Calculated properties

Compound, Space group, Case, Method, Atomic volume [Å³ per atom]
ZrAuGa, "P6₃/mmc, hexagonal", -, DFT (PBEsol), 17.7
HfZrB₄, "P6/mmm, hexagonal", -, r2SCAN+D3(BJ)-ATM, 10.0
Fe₂Co₅Ni₃, "C2/m, monoclinic", -, DFT (PBEsol), 10.5
Cr₂PdTe₆, "P-31m, trigonal", P = 2 GPa, DFT (PBEsol), 23.4
ZrPdAuIn, "F-43m, cubic", +2% equibiaxial strain in (111), r2SCAN-L, 19.3
BaBiF₆, "R-3m, rhombohedral", P = 4 GPa, DFT (PBEsol), 15.1
SrPbLa₂CoTe₂O₁₂, "R3, rhombohedral", -, hybrid DFT (HSE06), 13.2
Hg₅Al₂, "I4/mmm, tetragonal", P = 2.5 GPa, DFT (PBEsol), 20.3